Computed values

Formula & Symmetry & Case & Theory & Remark & Electron effective mass [m_e] & experiment \\
\hline
Li4BaN2 & I41/amd & +0.5% biaxial strain in the (110) plane & GGA-PBEsol & - & 0.29 & - \\
ordered Cd$_{0.75}$Zn$_{0.25}$Se & P2$_{1}$ & [001] axis strained by +1.5%, remaining dimensions unchanged & GGA-PBEsol & - & 0.06 & - \\
Hf2N2O & C2/c & -3% biaxial strain in the (001) plane, other dimensions held & r²SCAN & - & 0.69 & - \\
ordered Ge$_{0.5}$Si$_{2.5}$N$_{4}$ & Pm & - & GGA-PBE & - & 0.46 & - \\
ordered Na$_{0.5}$Li$_{0.5}$S & P3m1 & (0001)-plane biaxial strain: +1.5% & GGA-PBEsol & doubtful: the differences between the cells may be largely numerical noise or rounding & 0.57 & - \\
MgCdZn$_{2}$O$_{4}$ & R3m & - & PBE+D3(BJ) & - & 0.17 & - \\
CaCd$_{3}$Zn$_{2}$S$_{6}$ & P3m1 & - & r²SCAN & - & 0.20 & - \\
scheelite-type hafnium germanate & - & P = 5 GPa & r²SCAN & - & 0.79 & - \\
HfSnSi$_{2}$O$_{8}$ & P3 & - & GGA-PBE & - & 1.02 & - \\
GaAlPAs & Pmm2 & [010] axis strained by -2.4%, remaining dimensions unchanged & GGA-PBEsol & - & 0.32 & - \\
Sr2HfSnO6 & I4/m & -2% uniaxial strain along [110] & r²SCAN & - & 0.40 & - \\
WO$_{2}$Cl$_{2}$ (tungsten dichloride dioxide) & Pmc2$_{1}$ & [100] axis strained by -3%, remaining dimensions unchanged & rev-vdW-DF2 & doubtful & 0.66 & - \\
MgZnSe2 & Cm & - & PBE+D4 & - & 0.14 & - \\
2H-WS2 & P63/mmc & -2.25% uniaxial strain along [11-20], other dimensions held & r2SCAN+D3(BJ) & doubtful & 0.50 & - \\
SiGe & P3m1 & - & r²SCAN & - & 0.28 & - \\
AlNbO$_{4}$ (aluminum niobate) & P2/c & - & GGA-PBE & - & 1.39 & - \\
CrAl$_{3}$O$_{6}$ & R3 & - & GGA-PBE & doubtful: the k-points may have missed a band edge, or a crossing of bands & 2.76 & - \\
Y$_{3}$Sc$_{2}$InN$_{6}$ & Cm & - & GGA-PBEsol & - & 0.23 & - \\
InGaN2 & P3m1 & -3% biaxial strain in the (11-20) plane & AM05 & - & 0.07 & - \\
Ba$_{2}$BiNbO$_{6}$ & Pmm2 & - & r²SCAN & doubtful & 1.57 & - \\
GeSe (germanium selenide) & - & two-dimensional crystal, +1.5% in-plane biaxial strain & GGA-PBEsol & - & 0.22 & - \\
GeTiO$_{4}$ & F$\bar{4}$3m & - & LDA & - & 4.27 & - \\
ordered Sn$_{0.75}$Si$_{0.25}$O$_{2}$ & R$\bar{3}$ & uniaxially strained by +1% along [11$\bar{2}$0] & mBJ & - & 0.25 & - \\
ordered Mo$_{0.25}$W$_{0.75}$Se$_{2}$ & - & two-dimensional crystal, constrained to the MoW$_{3}$S$_{8}$ lattice & GGA-PBEsol & - & 2.62 & - \\
NiPSe$_{3}$ (nickel phosphorus triselenide) & R3 & - & r2SCAN+rVV10 & - & 1.29 & - \\
InS (indium monosulfide) & C2/m & - & PBE+D3(BJ) & - & 0.27 & InS (orthorhombic, Pnnm): electron mass = 0.4 m_e \\
Cs2SnBrI5 & I4mm & - & GGA-PBE & - & 0.28 & - \\
Sn$_{3}$Se$_{5}$S & - & two-dimensional crystal & GGA-PBEsol & - & 0.33 & - \\
ordered Ge$_{0.125}$Si$_{0.875}$C & P3m1 & - & GGA-PBEsol & - & 0.36 & - \\
BaSrZn$_{2}$O$_{2}$S$_{2}$ & Amm2 & -2.25% equibiaxial strain in (001), other strain components zero & r2SCAN+rVV10 & - & 0.42 & - \\
BaSrHfZrO$_{6}$ & P2/m & P = 8 GPa & RPBE & - & 0.51 & - \\
ordered GaSe$_{0.25}$S$_{0.75}$ & P3m1 & - & PBE+D3(BJ) & - & 0.18 & - \\